[r²SCAN] colusite Cu₁₃Ge₃WS₁₆: copper phonon band centre = 126 1/cm, germanium phonon band centre = 200 1/cm, tungsten phonon band centre = 160 1/cm, sulfur phonon band centre = 279 1/cm
[r2SCAN+rVV10] tetragonal Cs₄TeSe (P4/mmm, tetragonal): cesium phonon band centre = 52 1/cm, tellurium phonon band centre = 68 1/cm, selenium phonon band centre = 83 1/cm
[r²SCAN] monoclinic SrAlSiN₃ (P2₁, monoclinic): strontium phonon band centre = 141 1/cm, aluminum phonon band centre = 445 1/cm, silicon phonon band centre = 524 1/cm, nitrogen phonon band centre = 578 1/cm
[r²SCAN] orthorhombic In₅S₅Br (Pmn2₁, orthorhombic): indium phonon band centre = 100 1/cm, sulfur phonon band centre = 230 1/cm, bromine phonon band centre = 96 1/cm
[r²SCAN] Y6RuO12 (R-3): mean vibrational frequency = 325 1/cm, Θ_D from the first moment of the phonon DOS = 624 K, largest gap in the vibrational density of states (VDOS) = 0 1/cm, vibrational energy at 0 K = 60.4 meV atom⁻¹, heat capacity per unit mass at constant volume and 298 K = 0.458 J/(g K)
[r²SCAN] YZnPO (R-3m): yttrium phonon band centre = 172 1/cm, zinc phonon band centre = 147 1/cm, phosphorus phonon band centre = 287 1/cm, oxygen phonon band centre = 386 1/cm
[r2SCAN+U] quadruple perovskite CaCu3Mn4O12 (Im-3): calcium phonon band centre = 217 1/cm, copper phonon band centre = 222 1/cm, manganese phonon band centre = 323 1/cm, oxygen phonon band centre = 459 1/cm
[r²SCAN] cubic Sc₃Ni₂₀B₆ (Fm3̄m, cubic): scandium phonon band centre = 234 1/cm, nickel phonon band centre = 212 1/cm, boron phonon band centre = 486 1/cm